Computed values

Within MACE-MPA-0 (machine-learned potential), Cl_P in Cr6AlP (space group Pm-3, #200) (1 of 4 replaced) is found to have a substitution energy of 5.12 eV.
A neutral Al-on-Y antisite in YScAl2N4 (space group P2/m) (32-atom cell, from the pure elements) was studied in PET-OMat-S (machine-learned potential), where its energy of formation equals 0.82 eV.
Within r²SCAN, the (110) face of NaCoF3 (space group Cmcm, #63) (film thickness 8.5 Å) is found to have an E_surf of 0.74 J m-2.
Within PBEsol, Au_Pd in Sc2Pd2Ge (space group C2/c, #15) (1 of 12 replaced) is found to have a mean density of states in a window of roughly ±0.4 eV centred on EF of 0.574 states/eV per atom.
Within r²SCAN, the (100) surface of Hg4ZnSe4Te (space group Imm2) (8.6 Å film) is found to have a mean nearest-neighbour distance of 2.570 Å, a film thickness measured between the outermost atomic centers of 7.372 Å and a closest atom–atom distance of 2.403 Å.
The (11-20) surface of CaHgI2 (space group R-3m) (15.4 Å film) was studied in HSE06, where its calculated energy gap equals 3.97 eV.
SrCaCr2O8 (space group C2/m, #12) was studied in SCAN (remark: doubtful: it includes the strain energy of another functional's geometry), where its formation energy equals -2.50 eV per atom.
Ti substituting for Nb in NbFeIr2 (space group P4/mmm) (1 in 8) was studied in r²SCAN, where its mean density of states in a window of roughly ±0.4 eV centred on EF equals 0.691 states/eV per atom, its spin polarisation in the vicinity of the Fermi level equals -8.34 %, its net spin magnetic moment per cell equals 15.3 Bohr magnetons and its maximum local spin moment equals 2.404 Bohr magnetons.
Within HSE06, the (010) face of TiRu6Al5 (space group Cmmm, #65) (film thickness 12.7 Å) is found to have a mean density of states in a window of roughly ±0.2 eV centred on EF of 0.511 states/eV per atom.
The (11-20) face of VMo2C2 (space group R-3m, #166) (film thickness 10.3 Å) was studied in r2SCAN+SOC, where its work function Φ equals 4.12 eV.
Within PBEsol+DMFT, Co5Ni2 (space group C2/m) is found to have a calculated energy gap of 0.00 eV.
Within sX-LDA, the (100) face of magnesium silicide (Mg2Si) (space group P4/nmm, #129) (film thickness 8.3 Å) is found to have a work function Φ of 3.83 eV.
Within evGW0@PBEsol, neutral Ag_As in CaAgAsO4 (space group I-4, #82) (28-atom supercell) is found to have a calculated energy separation between the highest filled and lowest empty states of 1.679 eV.
Within r2SCAN+D3(BJ), Nb_Ta (next to 3 S and 3 Se) in Ta2Mo2S5Se3 (space group P3m1, #156) (1 of 6 replaced) is found to have a lattice parameter a of 3.295 Å, a unit-cell parameter c of 25.04 Å, a mean dopant-site bond length (CN = 6) of 2.516 Å and a ΔV_atom/V_atom of -0.017 %.
The (100) face of La4GaSb (space group C2/c, #15) (film thickness 4.1 Å) was studied in MACE-MPA-0 (machine-learned potential), where its E_surf equals 0.84 J m-2.
Within r²SCAN, the (100) face of IrPt8 (space group I4/mmm, #139) (film thickness 8.3 Å) is found to have a calculated energy gap of 0.00 eV.
Within r2SCAN+rVV10, Mg_Fe in LiLa2FeO6 (space group R-3, #148) (1 of 4 replaced) (remark: not the ground state) is found to have a net spin magnetic moment per cell of 6 Bohr magnetons and a maximum local spin moment of 2.470 Bohr magnetons.
Within HSE06, Mg3Y3Cu2Ga (space group P-62m) is found to have a mean density of states in a window of roughly ±0.4 eV centred on EF of 0.587 states/eV per atom.
Within r²SCAN, the (100) face of CrB-type ScGa (film thickness 4.0 Å) is found to have a mean nearest-neighbour distance of 2.584 Å, a film thickness measured between the outermost atomic centers of 1.753 Å and a closest atom–atom distance of 2.487 Å.
Within r²SCAN, RuCo3Si8 (space group Fmmm, #69) is found to have a mean density of states in a window of roughly ±0.4 eV centred on EF of 0.408 states/eV per atom.
Within PBEsol, a neutral F vacancy (site 2 of 2) in Nb2F5 (space group Im-3m) (42-atom cell, Nb-rich) is found to have an energy of formation of 2.00 eV.
Within r2SCAN+rVV10, Pb2Sn2SeS2Te (space group Amm2) is found to have a crystal density of 7.012 g cm⁻³, a mean nearest-neighbour distance of 2.748 Å, a lattice parameter a of 8.617 Å, a lattice constant b of 4.262 Å, a unit-cell parameter c of 11.90 Å and an average distance between each S atom and its closest neighbour of 2.536 Å.
Within LDA, Hg_Ga in Ca3Ag3Ga (space group P-1, #2) (1 of 4 replaced) (remark: doubtful: it includes the strain energy of another functional's geometry) is found to have a substitution energy of -0.07 eV.
BaSrGe3 (space group Cmcm, #63) was studied in PBEsol, where its minimum optical phonon frequency ω_min at the Γ point (imaginary modes negative) equals -33.92 cm⁻¹.